Task: estimate the r2SCAN+rVV10 result for the (101) surface of tetragonal (P42/nmc) Hf0.5Zr0.5O2 (indexed on the primitive cell, with water at a chemical potential of -1.0 eV from a free molecule's energy at 0 K, lowest termination found) (remark: this method missed its lab check).
Answer: surface energy 1.12 J/m²

Task: estimate the r2SCAN+rVV10 result for the (201) surface of antipolar orthorhombic (Pbca) HfO2 (long axis a, bare, lowest termination found) (remark: not checked against measurements).
Answer: surface energy 1.99 J/m²

Task: estimate the r2SCAN+rVV10 result for the (010) surface of non-polar orthorhombic (Pbcn) ZrO2 (with water at a chemical potential of -1.0 eV from a free molecule's energy at 0 K, lowest termination found) (remark: not checked against measurements; the Pbcn crystal isn't quite a minimum).
Answer: surface energy 2.83 J/m² and water coverage 0 H2O per nm²